Task: estimate the HSE06 hybrid DFT result for substitutional Ce on the B site (CeB) in h-BN.
Answer: nearest-neighbour Ce–N distance, charge state -2 2.27 Å and off-center distance of the Ce dopant, charge state -2 1.25 Å